## ZrOs2 in P63/mmc, W substituting for Zr, 1 in 12
r2SCAN+SOC results
remark: doubtful: it includes the strain energy of another functional's geometry
energy of substitution: 2.58 eV

## MoTiS3Se in P3m1, As_S (site 3 of 3), 1/12 substitution
PBE+D3(BJ) results
energy of substitution: 2.19 eV

## zinc-blende aluminium phosphide in F-43m, Cd_Al, 1/16 substitution
revPBE+D3(BJ) results
remark: doubtful
energy of substitution: 2.12 eV

## CdHgSeTe in R3m, Al substituting for Cd, 1 in 7
DFT (LDA) results
energy of substitution: 0.22 eV